DFT results

[PBEsol] Ag2AlBS4 in I-4, #82, under biaxial strain of +1.5% in the (001) plane: lowest optical-branch frequency at the BZ center (negative for an imaginary mode) = 33.65 cm-1, average high-frequency dielectric constant = 7.018, orientationally averaged refractive index in the long-wavelength limit = 2.649, double refraction (ne − no) = -0.129
[r²SCAN] Sn2Ta2O7 in C2/m: enthalpy of formation = -2.37 eV/atom
[LDA] GeSb4Se7 in P-3m1, #164 (remark: without LO-TO splitting): highest phonon wavenumber at q = 0 (without LO–TO splitting) = 211 cm-1
[Stillinger-Weber (force field)] Cd2ZnS3 in P3m1, #156: mean atomic volume = 23.0 Å^3/atom
[r²SCAN] Pb4Zn2S3Se3 in P3m1, #156: computed energy band gap = 1.12 eV
[r²SCAN] ScGaO3 in R-3c, #167 (remark: without LO-TO splitting): highest phonon wavenumber at q = 0 (without LO–TO splitting) = 714 cm-1
[vdW-DF3-opt1] Al3GaS4Se2 in Cm, #8: computed minimum direct energy gap = 2.459 eV
[PBEsol] HfZrZnN in C2/m: longitudinal wave velocity of the polycrystalline aggregate = 5.082 km/s, polycrystalline transverse sound velocity = 2.812 km/s, Debye temperature from elastic constants = 375.3 K
[PBEsol] Ca4BiTe2Cl in I4/mmm, #139: Hill-averaged shear modulus GH = 22.44 GPa, Young's modulus E in the Hill approximation = 55.76 GPa, elastic constant C11 = 89.29 GPa, elastic constant C12 = 12.88 GPa, elastic constant C13 = 13.78 GPa
[PET-MAD-S 1.6 (machine-learned potential)] Mg2LaYSc2Pt4 in C222, #21: bulk elastic modulus = 92 GPa
[HSE06] Y8Si5C in I-4, +2.4% biaxial strain in the (001) plane, other dimensions held: average DOS within approximately ±0.4 eV of the Fermi level = 0.271 states/eV per atom, E_strained − E_unstrained = 15.09 meV per atom, average in-plane stress (tensile positive) = 4.044 GPa
[LDA] SrPt2B2C in I4/mmm, #139: enthalpy of formation = -0.53 eV/atom